Calculated properties

Calculations on Nb22 Ta1 Ti1 in C2/m with SOGGA11 (remark: doubtful: it includes the strain energy of another functional's geometry) yield an alloy formation enthalpy from the Cmmm parent compounds TiNb11 and TaNb11 of -0.639 meV per atom.